## tetragonal Zn$_3$Au$_3$Ag$_2$ (#99)
PBEsol results
theoretical energy band gap: 0.00 eV

## cubic Al$_2$Sc$_6$N (#225)
r²SCAN results
theoretical energy band gap: 0.00 eV

## FeGaGe (Fddd)
r2SCAN+DMFT at 600 K with a fixed double counting results
change in resistivity ρ on lowering the assumed scattering rate from Γ to Γ/10: 24 %
κ$_e$(600 K) from paramagnetic DMFT: 14.5 W/m·K

## NiRhGe (Pnma)
r2SCAN+rVV10 results
magnetic moment per atom: 0.00 μB/atom

## half-Heusler SnPtTi(331) surface (#216)
r²SCAN results
remark: may be polar
surface energy γ: 1.88 J/m2

## hexagonal Ti$_4$GaN$_3$ (#194), double counting: following, bands: r2scan, kelvin: 600, wavelength: 5000
r2SCAN+DMFT at 600 K with no U on the anions, paramagnetic, from the conductivity under 0.5 eV results
DMFT plasma energy from the partial conductivity sum rule with a cutoff of 0.5 eV: 3.54 eV

## YWN2 (P-1)
r2SCAN+rVV10 results
E$_{form}$: -1.14 eV atom⁻¹

## Ca3MgTe4 (Cmmm)
r2SCAN+rVV10, harmonic results
single-axis r.m.s. atomic displacement √⟨u²⟩ of Te at T = 298 K (r2SCAN with van der Waals correction): 0.1016 Å

## MgV4W5 (P4/mmm)
r²SCAN results
rms electron velocity at the Fermi level: 3.84 10⁵ m/s
Drude plasma frequency for E ∥ a: 5.31 eV
ω$_p$,b: 5.31 eV
c-axis plasma energy ħω_p: 2.57 eV

## cubic Ti$_4$MgO$_8$ (#216)
r2SCAN, for the best-conducting or the mean polarisation results
remark: above a zero of ε1 at 0.16 eV that is too damped to count
energy of the lowest-lying plasmon mode for the most conducting or the mean polarization: 1.61 eV

## orthorhombic HfRb$_2$S$_4$(100) surface (#61)
r2SCAN+rVV10 results
surface energy γ: 0.47 J/m2

## Ba3CdNb2O9 (P-3c1), temperature: 300
HSE06 results
HSE06 BTE lattice thermal conductivity κ$_L$ in the best-conducting direction at 300 K: 1.94 W/m·K
average isotopically pure lattice thermal conductivity at 300 K (BTE, HSE06): 1.78 W/m·K
4-phonon scattering normalised by total scattering for heat-transporting modes at 300 K (phonon Boltzmann equation, HSE06 hybrid DFT): 20.4 %
phonon mean free path at 50% cumulative lattice thermal conductivity at 300 K (BTE, HSE06): 1.7 nm
300 K lattice thermal conductivity (LTC) along a from the Peierls–Boltzmann equation using HSE06: 1.94 W/m·K
bb component of the lattice thermal conductivity tensor at 300 K (BTE with HSE06 force constants): 1.94 W/m·K

## orthorhombic FeNa$_6$O$_4$ (#36)
r2SCAN+U results
remark: the magnetic order is undecided
maximum local moment m$_{max}$: 3.22 μB
saturation magnetization: 0.32 T
lowest energy among non-FM spin configurations, referenced to FM: -1 meV per magnetic atom

## orthorhombic In$_7$La$_3$ (#65)
r²SCAN results
magnetic moment per atom: 0.00 μB/atom

## rhombohedral ScCuSe$_2$ (#160)
r²SCAN results
D$_{calc}$: 5.19 g/cm3
energy above the convex hull of competing phases: 15 meV atom⁻¹
cohesive energy of the solid: 4.52 eV atom⁻¹
experiment: ScCuSe2 (trigonal, P-3): density = 5.39 g/cm³ (X-ray)

## cubic actinium dihydride (#225)
r²SCAN results
modulus of elasticity in shear: 33 GPa
Young's modulus E: 83 GPa

## orthorhombic TaKB$_2$O$_6$ (#31)
r²SCAN results
D$_{calc}$: 4.16 g/cm3
energy above the convex hull of competing phases: 13 meV atom⁻¹
cohesive energy of the solid: 6.59 eV atom⁻¹

## monoclinic Ag$_2$Rb$_3$F$_6$ (#15)
r²SCAN results
modulus of elasticity in shear: 14 GPa
Young's modulus E: 37 GPa

## tetragonal Au$_8$Mn (#139)
r2SCAN+rVV10 results
width of the spectral range with hyperbolic behavior: 0.00 eV
chroma C*: 15
CIELAB lightness: 84
color coordinate a*: 5
yellowness (b*): 14
minimum plasma energy over polarizations: 5.87 eV

## ZrFe4Al (F-43m)
r²SCAN results
width of the spectral range with hyperbolic behavior: 0.00 eV
chroma C*: 6
CIELAB lightness: 80
color coordinate a*: -1
yellowness (b*): 6
minimum plasma energy over polarizations: 3.24 eV

## 4H-CdTe (P63mc)
r2SCAN, static, by perturbation theory results
static-limit second-order nonlinear coefficient d for identical polarisations at the optimum orientation: 78.95 pm/V
powder d$_{eff}$ in the static limit: 41.20 pm/V

## Rh2Zn3 (I4/mmm), spin-orbit: if heavy
isotropic Eliashberg theory in r2SCAN results
r2SCAN superconducting transition temperature from isotropic Eliashberg theory including any spin-orbit correction: 0.0 K

## trigonal Ni$_9$SiSb$_2$ (#164)
r²SCAN results
modulus of elasticity in shear: 83 GPa
Young's modulus E: 218 GPa

## tetragonal InNi$_2$Y$_2$ (#127)
r²SCAN results
modulus of elasticity in shear: 39 GPa
Young's modulus E: 101 GPa